Task: estimate the r²SCAN result for Sc2Ir4ZnAl in P4/mmm.
Answer: cell volume per atom 15.0 Å³ per atom

Q: What does r2SCAN+rVV10 give for Pt5Hf4SnS20 in P2/m?
A: The cell volume per atom is 20.6 Å³ per atom.